First-principles data

Calculations on cubic barium fluosilicate (Fm-3m) with DFT (LDA) (remark: without LO-TO splitting) yield an ω_max(Γ) of 715 1/cm. With PET-MAD-S 1.6 (machine-learned potential), we obtain for cubic AuZrCaLi (F-43m) (remark: without LO-TO splitting) an ω_max(Γ) of 333 1/cm. With HSE12s, we obtain for trigonal Ni2SrSb2 (P-3m1) (remark: without LO-TO splitting) an ω_max(Γ) of 221 1/cm. With DFT-r2SCAN, we obtain for tetragonal AgCsI2 (P4/nmm) (using the CsAgBr2 cell parameters) (remark: without LO-TO splitting) an ω_max(Γ) of 165 1/cm. With DFT-r2SCAN, we obtain for monoclinic YIn3Sb2Se6 (Cm) (remark: without LO-TO splitting) an ω_max(Γ) of 195 1/cm. Calculations on β-tungsten monocarbide (using the TiC cell parameters) with optB88-vdW (remark: without LO-TO splitting) yield an ω_max(Γ) of 436 1/cm. Calculations on Fr2BaCl4 (I4/mmm) with DFT-PBEsol (remark: without LO-TO splitting) yield an ω_max(Γ) of 227 1/cm. Calculations on trigonal Hg2Mg2SSe3 (P3m1) ((10-10) in-plane biaxial strain of -3%, no out-of-plane cell relaxation) with DFT-HSE06 (remark: without LO-TO splitting) yield an ω_max(Γ) of 373 1/cm. Calculations on TiVN (P4/nmm) with PET-OMat-S (machine-learned potential) (remark: without LO-TO splitting) yield an ω_max(Γ) of 615 1/cm. Calculations on rhombohedral Tl2MgO2 (R-3m) with r2SCAN+D3(BJ) (remark: without LO-TO splitting) yield an ω_max(Γ) of 496 1/cm. Calculations on orthorhombic SnHfO4 (Cmmm) (under 9 GPa) with PET-MAD-S 1.6 (machine-learned potential) (remark: without LO-TO splitting) yield an ω_max(Γ) of 826 1/cm. Calculations on cubic In2Ti6N (Fm-3m) with PET-OMAD-S (machine-learned potential) (remark: without LO-TO splitting) yield an ω_max(Γ) of 547 1/cm. Calculations on hexagonal Au5Sr (P6/mmm) with DFT (LDA) (remark: without LO-TO splitting) yield an ω_max(Γ) of 211 1/cm. With PET-OMat-S+D3(BJ) (machine-learned potential), we obtain for AsSeBr (P3m1) (remark: without LO-TO splitting) an ω_max(Γ) of 264 1/cm. With rigid-ion Morse (force field), we obtain for NiZrO3 (R-3) (+0.5% biaxial strain in the (10-10) plane) (remark: without LO-TO splitting) an ω_max(Γ) of 783 1/cm. With r2SCAN+D3(BJ), we obtain for monoclinic P2Te5 (C2/m) (using the As2Te5 cell parameters) (remark: without LO-TO splitting) an ω_max(Γ) of 285 1/cm. With rVV10, we obtain for monoclinic SnKFI2 (P21/m) (-3% biaxial strain parallel to (001)) (remark: without LO-TO splitting) an ω_max(Γ) of 365 1/cm. Calculations on Zr6Zn2P (P-62m) with PET-MAD-S 1.6 (machine-learned potential) (remark: without LO-TO splitting) yield an ω_max(Γ) of 371 1/cm. Calculations on tetragonal HfCo2Si2 (I4/mmm) (under 2 GPa) with DFT-PBEsol (remark: without LO-TO splitting) yield an ω_max(Γ) of 545 1/cm. With DFT-PBEsol, we obtain for orthorhombic Mo5V (Cmmm) (remark: without LO-TO splitting) an ω_max(Γ) of 288 1/cm. With PET-MAD-S 1.6 (machine-learned potential), we obtain for rhombohedral AuCs2Cl (R3m) (remark: without LO-TO splitting) an ω_max(Γ) of 114 1/cm. With DFT-PBEsol, we obtain for Cs4H2ClBr (P2/m) (at 6 GPa) (remark: doubtful: it relaxed to a cell whose proportions differ from the given one's by over 8%; without LO-TO splitting) an ω_max(Γ) of 859 1/cm. Calculations on PtCu2Al2 (Cm) with DFT-PBEsol (remark: without LO-TO splitting) yield an ω_max(Γ) of 363 1/cm. With DFT-PBEsol, we obtain for cubic PbIrHfLi (F-43m) (remark: without LO-TO splitting) an ω_max(Γ) of 360 1/cm.